Computed values

Q: What does ωB97M-V/SMD//B3LYP-D4 with no outer waters give for aqueous [NbO(H3SiO4)2(OH)(H2O)2] (distorted octahedral, singlet, ligand bound by 2 O, protonated at O ×6; ligand, in any protonation state: silicate)?
A: The lowest Wiberg bond order from Nb to the ligand's O is 0.70, the highest Wiberg bond order from Nb to the ligand's O is 0.78, the Wiberg bond order from Nb to oxo is 1.83, the Wiberg bond order from Nb to hydroxide is 0.73, the lowest Wiberg bond order from Nb to water is 0.15 and the highest Wiberg bond order from Nb to water is 0.30.